First-principles data

We ran r²SCAN shifted to the HSE06 gap with spin–orbit coupling on Cs3AtCl2 (P-3m1) and found that its onset of direct absorption at 1 per μm is 3.73 eV, its calculated onset above band gap is 0.21 eV, its onset of direct absorption at 10 per μm is 4.85 eV, its direct absorption at 589 nm is 0.00 per μm and its efficiency of an ideal solar cell 0.5 μm thick by direct absorption is 0.7 %.
We ran r²SCAN shifted to the HSE06 gap on MgCaOS (Pca2_1) and found that its onset of direct absorption at 1 per μm is 4.55 eV, its calculated onset above band gap is 0.43 eV, its onset of direct absorption at 10 per μm is 4.89 eV, its direct absorption at 589 nm is 0.00 per μm and its efficiency of an ideal solar cell 0.5 μm thick by direct absorption is 0.0 %.
When CsRbI2O6 (Pm) is calculated with r²SCAN shifted to the HSE06 gap, the onset of direct absorption at 1 per μm is 4.10 eV, the calculated onset above band gap is 0.04 eV, the onset of direct absorption at 10 per μm is 4.69 eV, the direct absorption at 589 nm is 0.00 per μm and the efficiency of an ideal solar cell 0.5 μm thick by direct absorption is 0.0 %.
We ran r²SCAN shifted to the HSE06 gap on K3NaPt2O6 (C2/m) and found that its onset of direct absorption at 1 per μm is 3.24 eV, its calculated onset above band gap is 0.15 eV, its onset of direct absorption at 10 per μm is 3.38 eV, its direct absorption at 589 nm is 0.00 per μm and its efficiency of an ideal solar cell 0.5 μm thick by direct absorption is 2.4 %.
We ran r²SCAN+rVV10 shifted to the HSE06 gap on PuLiNa2I6 (R3) and found that its onset of direct absorption at 1 per μm is 3.11 eV, its calculated onset above band gap is 0.38 eV, its onset of direct absorption at 10 per μm is 3.96 eV, its direct absorption at 589 nm is 0.00 per μm and its efficiency of an ideal solar cell 0.5 μm thick by direct absorption is 1.9 %.
We ran r²SCAN+U shifted to the HSE06 gap on MoAlSc2O6 (R3) and found that its onset of direct absorption at 1 per μm is 3.31 eV, its calculated onset above band gap is 0.18 eV, its onset of direct absorption at 10 per μm is 4.20 eV, its direct absorption at 589 nm is 0.00 per μm and its efficiency of an ideal solar cell 0.5 μm thick by direct absorption is 2.0 %.